Q: What does HSE06 on r2SCAN geometries give for an In atom (bonded to 5 O; to 6 O without the defect; 2.03 Å from the defect) at an O vacancy (charge 0; the missing O was bonded to 3 In and 1 Zn; nearest metals Zn at 1.6 Å, In at 2.0 Å, In at 2.0 Å, In at 2.9 Å and In at 3.1 Å) in a-InZnO (In:Zn = 1:1) (remark: such values missed their lab check, which had only other elements; a learned potential made the glass; the sign means little, as η is near 1)?
A: The ¹¹⁵In C_Q is 123 MHz.